* CrAsO4 [I41md]: DFT (PBE) net magnetic moment μ 0.00 μB per atom